Computed values

Mn7Pd9 (I4/mmm)
functional: DFT-r2SCAN
density of states within about 0.4 eV of the Fermi energy: 0.266 states/eV per atom
spin polarisation in the vicinity of the Fermi level: 12.02 %
largest on-site spin moment: 4.285 Bohr magnetons

monoclinic Mo2As2P (Cm)
functional: HISS
density of states within about 0.4 eV of the Fermi energy: 0.200 states/eV per atom

ZrPt3Se5Te3 (P3m1), +2.25% shear strain between [11-20] and [1-100]
functional: DFT-HSE06
density of states within about 0.4 eV of the Fermi energy: 0.211 states/eV per atom

rhombohedral Al4Zr2C5 (R-3m), ε_biax = +1.5% in the (10-10) plane, all other strains zero
functional: DFT-PBEsol
density of states within about 0.4 eV of the Fermi energy: 0.174 states/eV per atom
strain energy E_s: 7.340 meV per atom
⟨σ_∥⟩ (tension positive): 6.498 GPa

tetragonal Ti4Ir2Co4NiPtAl4 (I-42m), uniaxially strained by -2% along [001]
functional: DFT-PBEsol
density of states within about 0.4 eV of the Fermi energy: 0.628 states/eV per atom
spin polarisation in the vicinity of the Fermi level: 7.88 %
largest on-site spin moment: 1.012 Bohr magnetons
strain energy E_s: 0.450 meV per atom
axial stress under uniaxial loading (tensile positive): -2.009 GPa

tetragonal Mo10B4AsP (I422), uniaxially strained by -2% along [100]
functional: DFT-r2SCAN
density of states within about 0.4 eV of the Fermi energy: 0.618 states/eV per atom
strain energy E_s: 5.298 meV per atom
axial stress under uniaxial loading (tensile positive): -6.866 GPa

orthorhombic Y8C2BiSb3 (Amm2)
functional: DFT (LDA)
density of states within about 0.4 eV of the Fermi energy: 0.712 states/eV per atom

trigonal MoGe3S4Se4 (P3m1)
functional: rev-vdW-DF2
density of states within about 0.4 eV of the Fermi energy: 0.378 states/eV per atom

V8CrMo3 (C2/m)
functional: SCAN+rVV10
density of states within about 0.4 eV of the Fermi energy: 1.123 states/eV per atom

trigonal ordered SnTaS0.5Se3.5 (P3m1), (0001) biaxial strain, ε = +0.8%
functional: r2SCAN+D3(BJ)
density of states within about 0.4 eV of the Fermi energy: 0.340 states/eV per atom
strain energy E_s: 1.471 meV per atom
⟨σ_∥⟩ (tension positive): 1.243 GPa

rhombohedral RuCoSi4 (R-3m), at 10 GPa
functional: DFT-r2SCAN
density of states within about 0.4 eV of the Fermi energy: 0.346 states/eV per atom

cubic HfGa12 (Fm-3m)
functional: DFT-HSE06
density of states within about 0.4 eV of the Fermi energy: 0.300 states/eV per atom

Sn2CdTe3 (C2/c)
functional: vdW-DF-cx
density of states within about 0.4 eV of the Fermi energy: 0.179 states/eV per atom

orthorhombic NbPdSi (Pnma), uniaxial [100] strain of +2%, laterally clamped
functional: DFT-PBEsol
density of states within about 0.4 eV of the Fermi energy: 0.566 states/eV per atom
strain energy E_s: 5.499 meV per atom
axial stress under uniaxial loading (tensile positive): 5.803 GPa

orthorhombic Al2In4N3As3 (Amm2)
functional: LAK
density of states within about 0.4 eV of the Fermi energy: 0.096 states/eV per atom

rhombohedral In3Bi3Se7S (R3m), ε_biax = +2.25% in the (11-20) plane, all other strains zero
functional: DFT-PBEsol
density of states within about 0.4 eV of the Fermi energy: 0.252 states/eV per atom
strain energy E_s: 9.217 meV per atom
⟨σ_∥⟩ (tension positive): 2.148 GPa

Pt5Se8Te2 (P3m1)
functional: r2SCAN+rVV10
density of states within about 0.4 eV of the Fermi energy: 0.283 states/eV per atom

tetragonal ordered Hf0.5Ti0.5Ir2Zn (P4/mmm), P4/mmm-type order, 100% pairs of dissimilar atoms
functional: rev-vdW-DF2
density of states within about 0.4 eV of the Fermi energy: 0.248 states/eV per atom

tetragonal CrRh2Pb (I4/mmm), (001) biaxial strain, ε = +2%
functional: DFT-PBEsol
density of states within about 0.4 eV of the Fermi energy: 0.660 states/eV per atom
largest on-site spin moment: 2.891 Bohr magnetons
strain energy E_s: 7.845 meV per atom
⟨σ_∥⟩ (tension positive): 3.668 GPa

CaAgZnSi2 (F222), F222 order
functional: r2SCAN+SOC
density of states within about 0.4 eV of the Fermi energy: 0.196 states/eV per atom
energy relative to the I-4m2 ordering: -1.981 meV per atom

monoclinic TiMo3SSe7 (Cm), at 4 GPa
functional: DFT (LDA)
density of states within about 0.4 eV of the Fermi energy: 0.341 states/eV per atom

BaCaCuZn4Ge3 (P-4m2), +3% biaxial strain in the (001) plane
functional: DFT-PBEsol
density of states within about 0.4 eV of the Fermi energy: 0.345 states/eV per atom
strain energy E_s: 9.644 meV per atom
⟨σ_∥⟩ (tension positive): 2.498 GPa

trigonal ordered Ga1.5Al1.5N2P (P3m1)
functional: r2SCAN-L
density of states within about 0.4 eV of the Fermi energy: 0.046 states/eV per atom

triclinic HfTa2AlC4 (P-1)
functional: rMS-RPBEl
density of states within about 0.4 eV of the Fermi energy: 0.186 states/eV per atom

tetragonal Ta2MnCuPt12 (I4/mmm)
functional: SCAN+rVV10
density of states within about 0.4 eV of the Fermi energy: 0.563 states/eV per atom
spin polarisation in the vicinity of the Fermi level: 6.53 %
largest on-site spin moment: 4.168 Bohr magnetons

rhombohedral ordered CuCo2Sn0.75Si0.25 (R-3m), at 8 GPa
functional: vdW-DF2
remark: doubtful: the average over energy may be far from the value at the Fermi level itself, and can even change the other way
density of states within about 0.4 eV of the Fermi energy: 0.929 states/eV per atom

FeB-type hafnium monosilicide (Pnma)
functional: DFT (LDA)
density of states within about 0.4 eV of the Fermi energy: 0.268 states/eV per atom

orthorhombic ordered Zr0.5Ti0.5Si (Pmm2)
functional: DFT-PBEsol
density of states within about 0.4 eV of the Fermi energy: 0.572 states/eV per atom

orthorhombic Sc6IrCo5 (Cmmm), uniaxially strained by +1.5% along [001]
functional: DFT-PBEsol
density of states within about 0.4 eV of the Fermi energy: 0.498 states/eV per atom
spin polarisation in the vicinity of the Fermi level: 8.33 %
largest on-site spin moment: 0.287 Bohr magnetons
strain energy E_s: 1.008 meV per atom
axial stress under uniaxial loading (tensile positive): 1.641 GPa

cubic CrPd12 (Im-3)
functional: DFT-PBEsol
remark: not the ground state
density of states within about 0.4 eV of the Fermi energy: 1.444 states/eV per atom
spin polarisation in the vicinity of the Fermi level: 21.04 %
modulus of rigidity (Hill average): 54.18 GPa
VRH Young's modulus: 148.0 GPa
elastic stiffness c11: 277.8 GPa
elastic stiffness c12: 137.9 GPa

TiP4 (Cmmm)
functional: rVV10
density of states within about 0.4 eV of the Fermi energy: 0.472 states/eV per atom
modulus of rigidity (Hill average): 63.91 GPa
VRH Young's modulus: 156.8 GPa
ω_max(Γ) of the simulation cell: 398.1 cm-1
VRH Poisson's ratio: 0.227

tetragonal Mn2Cu9Sb (P4/mmm)
functional: DFT-r2SCAN
density of states within about 0.4 eV of the Fermi energy: 0.349 states/eV per atom
spin polarisation in the vicinity of the Fermi level: -32.78 %
largest on-site spin moment: 4.004 Bohr magnetons